Simulation summary

Within DFT (LDA), InGaAlAs<sub>3</sub> (Cm) is found to have a calculated VBM–CBM gap of 0.5 eV. Within DFT (PBEsol), AlB<sub>2</sub>N<sub>2</sub>P (I-4m2) (+1.5% [110] uniaxial strain) is found to have a calculated E<sub>g</sub> (direct) of 1.080 eV. Within DFT (r2SCAN), ordered Ba<sub>0.8</sub>Sr<sub>0.2</sub>Te (R-3m) (+1.2% [0001] uniaxial strain) is found to have an average volume per atom of 43 Å³ per atom. Within DFT (PBEsol), Gd3ZrO (P-4m2) (-4.5% uniaxial strain along [001], other dimensions held) is found to have a total magnetic moment per atom of 0.0 μB/atom. Hf<sub>2</sub>RuN<sub>3</sub> (Immm) was studied in SG4, where its E<sub>f</sub> equals -1.2 eV atom⁻¹. Within BEEF-vdW, ordered Cd<sub>0.25</sub>Hg<sub>0.75</sub>Te (I-42m) is found to have an average volume per atom of 38 Å³ per atom. AgRhPdZn (F-43m) was studied in DFT (r2SCAN), where its E<sub>f</sub> equals -0.1 eV atom⁻¹. Ga<sub>2</sub>AlP<sub>3</sub> (P3m1) was studied in DFT (PBEsol), where its average volume per atom equals 20 Å³ per atom.